- Sc2InBSb4 in P-4m2, #115: MS-PBEl (remark: doubtful: it includes the strain energy of another functional's geometry) formation energy 0.09 eV per atom
- ZnCa3O in Pm-3m, #221: DFT (LDA) formation energy -1.42 eV per atom